Simulation summary

| Formula | Space group | Case | lab value | Functional | Remark | γ_surf [J m-2] |
|---|---|---|---|---|---|---|
| Cs(NH3)OH(011) surface | No. 14 | terminated by H over 2 H (out of 3 H), H (out of 3 H) and NO | - | r²SCAN+rVV10 | - | 0.3 |
| Sc2(HPO3)3 | P63/m | (11-22) surface, ending in H (out of H2O2) over O, O (out of PO), HO (out of HPO), Sc2PO, O, P (out of HPO), P (out of PO), HO2 (out of H2O2) and 2 O | - | r2SCAN | - | 0.4 |
| orthorhombic antiperovskite Ca3GeO(100) surface | No. 62 | terminated by Ca over CaGeO | - | r2SCAN | The ionisation energy lies outside the usual range, so it may be wrong | 0.8 |
| ZnBeSe2(010) surface | No. 33 | terminated by Se over ZnBe, pattern: 1 of 2 that end so | - | r2SCAN | - | 0.4 |
| RbH2PO3 (rubidium dihydrogen phosphite) | No. 14 | (100) facet, terminated by H over P, O, RbO and O | - | r2SCAN | - | 0.2 |
| In2Sn2S3 | C2/c | (110) surface, ending in In over S | - | r²SCAN+rVV10 | - | 0.3 |
| BaAg5(10-11) surface | No. 191 | terminated by a half-occupied layer of Ag over Ag and BaAg2 | - | r2SCAN | - | 0.8 |
| orthorhombic lanthanum orthochromite(121) surface | - | terminated by 4 O over O | - | r²SCAN+U | - | 1.5 |
| W2As3 | C2/m | (100) surface, ending in As over As, As and W | - | r2SCAN | - | 0.7 |
| Bi3NbO7 | P-1 | (110) surface, ending in half a plane of Bi over 2 O | - | r2SCAN | - | 0.4 |
| AgZnNiF6(10-2) surface | No. 15 | terminated by F over 2 F, F, AgZnNi and 2 F | - | r²SCAN+U | - | 0.6 |
| Rb4Au7Sn2(10-11) surface | No. 166 | terminated by a half-occupied layer of Au over RbAu | - | r2SCAN | - | 0.5 |
| Ba2UO2(PO4)2(100) surface | No. 12 | terminated by O over Ba | - | r2SCAN | - | 0.5 |
| Zr | P63/mmc | (10-12) surface, ending in Zr over 2 Zr | Zr (α (hcp), P63/mmc): mean surface energy 1.9 J/m² | r2SCAN | - | 1.6 |
| La2Ni5B4(20-1) surface | No. 12 | terminated by B over La | - | r2SCAN | - | 1.8 |
| CaCuBi(10-10) surface | No. 194 | terminated by Cu (out of CuBi) over Bi (out of CuBi) and 2 Ca | - | r²SCAN+rVV10 | - | 0.9 |